Simulation summary

BaCa5Ga2O2 (No. 139) by SevenNet-l3i5 (machine-learned potential) -> shear modulus (Hill average) 24.46 GPa, Young's modulus (Hill average) 61.95 GPa, highest zone-centre vibration of the computed cell 286.4 cm⁻¹, Poisson's ratio (Hill average) 0.267, longitudinal speed of sound in a polycrystal 4.650 km/s, transverse speed of sound in a polycrystal 2.623 km/s
CaZnRuSi2 (I-4m2) by MACE-MPA-0 (machine-learned potential) -> shear modulus (Hill average) 51.02 GPa, Young's modulus (Hill average) 132.4 GPa, elastic constant C11 149.8 GPa, elastic constant C12 73.09 GPa, elastic constant C13 89.88 GPa, elastic constant C33 190.2 GPa